DFT results

We ran PBE on Pt₂Ni₆GeSi₇ (space group Pm) (pressure: 5 GPa) and found that its density of states N(E) averaged over approximately E_F ± 0.4 eV is 0.293 states/eV per atom.
We ran rVV10 on VSnSe₄ (space group P2/m) and found that its density of states N(E) averaged over approximately E_F ± 0.4 eV is 0.612 states/eV per atom and its maximum local spin moment is 0.962 μB.
We ran r²SCAN on Mo₃ReS₈ (space group Pmm2) ((010) plane strained biaxially by -3%) and found that its density of states N(E) averaged over approximately E_F ± 0.4 eV is 0.211 states/eV per atom.
When In₂GaAlO₄ (space group P312) is calculated with PBE (remark: doubtful), the density of states N(E) averaged over approximately E_F ± 0.4 eV is 0.042 states/eV per atom.
We ran PBE on ScMn4Al8 (space group I4/mmm) and found that its density of states N(E) averaged over approximately E_F ± 0.4 eV is 0.664 states/eV per atom.
We ran LDA (VWN) on V₄GaTe₈ (space group F-43m) and found that its density of states N(E) averaged over approximately E_F ± 0.4 eV is 0.714 states/eV per atom, its spin polarisation in the vicinity of the Fermi level is 24.44 % and its maximum local spin moment is 1.471 μB.
We ran r2SCAN+rVV10 on ordered PtSe₁.₅Te₀.₅ (space group P-3m1) ((0001) plane strained biaxially by +2%) and found that its density of states N(E) averaged over approximately E_F ± 0.4 eV is 0.278 states/eV per atom.
We ran SCAN on Ta2TiC3 (space group C2/m) and found that its density of states N(E) averaged over approximately E_F ± 0.4 eV is 0.285 states/eV per atom.
We ran PBE on PdNi₂ (space group I4/mmm) (in the ferromagnetic phase) and found that its density of states N(E) averaged over approximately E_F ± 0.4 eV is 1.497 states/eV per atom, its spin polarisation in the vicinity of the Fermi level is -63.07 % and its maximum local spin moment is 0.717 μB.
When Nb₃MoCo₈ (space group P-4m2) (pressure: 12 GPa) is calculated with LDA (remark: doubtful: a missing or small moment may come from starting with too little spin, or none), the density of states N(E) averaged over approximately E_F ± 0.4 eV is 1.570 states/eV per atom.
When TaW₃Se₈ (space group Pmm2) is calculated with GFN1-xTB (tight binding), the density of states N(E) averaged over approximately E_F ± 0.4 eV is 0.288 states/eV per atom, the Hill shear modulus is 36.04 GPa and the Hill-averaged Young's modulus is 89.07 GPa.
When PdMn (space group Pm-3m) (constrained to the HgMn lattice) is calculated with RPBE, the density of states N(E) averaged over approximately E_F ± 0.4 eV is 0.570 states/eV per atom and the maximum local spin moment is 4.277 μB. Experimentally, unstrained PdMn (P4/mmm) has an ordered moment of 4.4 μB (for Mn, neutron diffraction).
When TaMnAl₁₀ (space group P312) is calculated with SCAN, the density of states N(E) averaged over approximately E_F ± 0.4 eV is 0.263 states/eV per atom.
We ran r²SCAN on Hf₂Al₃C₄ (space group P6₃/mmc) (+5.4% shear deformation between [0001] and [1-100]) and found that its density of states N(E) averaged over approximately E_F ± 0.4 eV is 0.096 states/eV per atom, its ΔE vs. the undeformed cell is 19.21 meV per atom and its τ is 9.765 GPa.
We ran rev-vdW-DF2 on SnSi₅C₄Ge₂ (space group P3m1) ((10-10) plane strained biaxially by +1.5%) and found that its density of states N(E) averaged over approximately E_F ± 0.4 eV is 0.178 states/eV per atom.
We ran revPBE on FeCu₃ (space group P4/mmm) ((001) plane strained biaxially by +2.4%) and found that its density of states N(E) averaged over approximately E_F ± 0.4 eV is 1.014 states/eV per atom and its maximum local spin moment is 2.785 μB.
We ran LDA on W₂GeSiO₈ (space group P3m1) and found that its density of states N(E) averaged over approximately E_F ± 0.4 eV is 0.264 states/eV per atom.
We ran PBEsol on Fe₂PdNiB₂ (space group Cm) (+2.25% shear deformation between [100] and [010]) and found that its density of states N(E) averaged over approximately E_F ± 0.4 eV is 0.741 states/eV per atom, its spin polarisation in the vicinity of the Fermi level is -34.97 %, its maximum local spin moment is 2.282 μB, its ΔE vs. the undeformed cell is 1.238 meV per atom and its τ is 1.860 GPa.
We ran rev-vdW-DF2 on W₂V₂S₅Te₃ (space group Cm) ((100) plane strained biaxially by +1.2%) and found that its density of states N(E) averaged over approximately E_F ± 0.4 eV is 0.437 states/eV per atom.
We ran PBEsol on PdNi₃GeSi (space group Pmma) and found that its density of states N(E) averaged over approximately E_F ± 0.4 eV is 0.580 states/eV per atom.
When Ni₇Si₄ (space group P-6m2) is calculated with PBEsol, the density of states N(E) averaged over approximately E_F ± 0.4 eV is 0.478 states/eV per atom, the Hill shear modulus is 70.96 GPa, the Hill-averaged Young's modulus is 191.1 GPa, the C11 is 343.4 GPa, the C12 is 208.8 GPa and the C13 is 108.2 GPa.
When Sn2S2SeTe (space group P3m1) (-1.5% uniaxial strain along [0001]) is calculated with PBE+D3(BJ), the density of states N(E) averaged over approximately E_F ± 0.4 eV is 0.261 states/eV per atom, the ΔE vs. the undeformed cell is 0.603 meV per atom and the uniaxial stress σ (positive in tension) is -0.462 GPa.
We ran AM05 on Ti₂Ni (space group Fd-3m) (pressure: 4.5 GPa) (remark: doubtful: the average over energy may be far from the value at the Fermi level itself, and can even change the other way) and found that its density of states N(E) averaged over approximately E_F ± 0.4 eV is 1.451 states/eV per atom.
When Mg₄VN₄ (space group P-43m) (non-spin-polarized) is calculated with LDA (remark: doubtful), the density of states N(E) averaged over approximately E_F ± 0.4 eV is 0.421 states/eV per atom.